Simulation summary

Within r2SCAN+rVV10, a shorted metal-ferroelectric-metal structure of Pca2_1 Hf₀.₅Zr₀.₅O₂(111) with Ru(0001) as top and bottom electrodes (6 cation planes thick, ordered alloy, hcp Ru strained to fit the film, abrupt single-domain model, polarization counted from cubic fluorite, with 1/4 O removed for each outermost cation at its top interface, polarized toward the top interface) (remark: the same calculation in HSE06 missed its lab check) is found to have a Schottky barrier for electrons ΦBn (P away from the contact) of 1.80 eV, an n-type SBH (polarization into the interface) of 1.87 eV, a hole Schottky barrier height with polarization pointing away from the interface of 2.79 eV and a hole SBH at the interface on the head side of the polarization vector of 2.72 eV.
a polar Pca2_1 Hf₀.₅Zr₀.₅O₂(001) slab between the Ti faces of two TiN(111) electrodes shorted together (8 cation planes thick, ordered alloy, rock-salt TiN strained to fit the film, abrupt single-domain model, polarization counted from cubic fluorite, with 1 O added for each outermost cation at its top interface, polarized away from the top interface) was studied in PBEsol with a finer k-mesh on r2SCAN+rVV10 geometries (remark: the same calculation in HSE06 missed its lab check; the film became distorted at an interface), where its Schottky barrier for electrons ΦBn (P away from the contact) equals 1.25 eV, its n-type SBH (polarization into the interface) equals 0.37 eV, its hole Schottky barrier height with polarization pointing away from the interface equals 2.74 eV and its hole SBH at the interface on the head side of the polarization vector equals 3.62 eV.
Within PBEsol with a finer k-mesh on r2SCAN+rVV10 geometries, a shorted capacitor of polar (Pca21) Hf0.5Zr0.5O2 (001) between W(110) electrodes (8 cation planes thick, ordered alloy, bcc W strained to fit the film, abrupt single-domain model, polarization counted from cubic fluorite, with 1/2 O removed and 1/2 F added for each outermost cation at its top interface, polarized away from the top interface) (remark: the same calculation in HSE06 missed its lab check) is found to have a Schottky barrier for electrons ΦBn (P away from the contact) of 1.17 eV, an n-type SBH (polarization into the interface) of 1.62 eV, a hole Schottky barrier height with polarization pointing away from the interface of 2.88 eV and a hole SBH at the interface on the head side of the polarization vector of 2.43 eV.
a polar Pca2_1 Hf₀.₅Zr₀.₅O₂(111) slab between the W faces of two WN(0001) electrodes shorted together (monodomain ordered-alloy ferroelectric 6 cation layers thick, NiAs-type WN constrained to its in-plane lattice, abrupt interfaces, polarization with respect to Fm-3m fluorite) was studied in RPBE on r2SCAN+rVV10 geometries (remark: the same calculation in HSE06 missed its lab check), where its Schottky barrier for electrons ΦBn (P away from the contact) equals 1.20 eV, its n-type SBH (polarization into the interface) equals 1.78 eV, its hole Schottky barrier height with polarization pointing away from the interface equals 2.91 eV and its hole SBH at the interface on the head side of the polarization vector equals 2.33 eV.
Within RPBE on r2SCAN+rVV10 geometries, a short-circuited metal-insulator-metal stack (metal: Ta(111), insulator: wurtzite Al₀.₆₇Sc₀.₃₃N(0001)) (8 cation planes thick, ordered alloy with zigzag chains of the rarer cation, bcc Ta strained to fit the film, single domain) (remark: the same calculation in HSE06 missed its lab check; the electrode is strained by up to 5.3%; an electrode reconstructed; an interface reacted) is found to have a Schottky barrier for electrons ΦBn (P away from the contact) of 0.92 eV, an n-type SBH (polarization into the interface) of 0.48 eV, a hole Schottky barrier height with polarization pointing away from the interface of 1.87 eV and a hole SBH at the interface on the head side of the polarization vector of 2.31 eV.
Within HSE06 band edges on the r2SCAN+rVV10 line-up, a tetragonal PbTiO₃(001) thin film (space group P4mm) with platinum (001) top and bottom electrodes shorted together (16 cation planes thick, ending in TiO2 below and PbO above, fcc Pt strained to fit the film, abrupt single-domain model, polarized toward the top interface) (remark: this method missed its lab check) is found to have a Schottky barrier for electrons ΦBn (P away from the contact) of 1.47 eV, an n-type SBH (polarization into the interface) of 1.41 eV, a hole Schottky barrier height with polarization pointing away from the interface of 1.48 eV and a hole SBH at the interface on the head side of the polarization vector of 1.53 eV.
Within LDA on r2SCAN+rVV10 geometries, a shorted MIM structure with TiN(001) plates and a (001)-oriented P4mm KNbO₃ insulator (17 cation planes thick, ending in NbO2, rock-salt TiN strained to fit the film, abrupt single-domain model) (remark: the same calculation in HSE06 missed its lab check; the electrode is strained by up to 6.0%; sensitive to the k-mesh; carriers spilled into the film in r2SCAN+rVV10, so barriers and fields reflect a pinned band edge, not the interface) is found to have a Schottky barrier for electrons ΦBn (P away from the contact) of -0.39 eV, an n-type SBH (polarization into the interface) of -0.40 eV, a hole Schottky barrier height with polarization pointing away from the interface of 1.91 eV and a hole SBH at the interface on the head side of the polarization vector of 1.92 eV.
Within PBEsol with a finer k-mesh on r2SCAN+rVV10 geometries, a shorted metal-ferroelectric-metal structure of Pca2_1 Hf₀.₅Zr₀.₅O₂(001) with Mo(110) as top and bottom electrodes (8 cation layers, chemically ordered alloy, body-centered cubic Mo strained into lattice match with the film, sharp-interface monodomain model, P relative to Fm-3m fluorite, top-interface N excess of 1/2 per terminating cation, polarized from top to bottom) (remark: the same calculation in HSE06 missed its lab check) is found to have a Schottky barrier for electrons ΦBn (P away from the contact) of 1.26 eV, an n-type SBH (polarization into the interface) of 1.29 eV, a hole Schottky barrier height with polarization pointing away from the interface of 2.79 eV and a hole SBH at the interface on the head side of the polarization vector of 2.76 eV.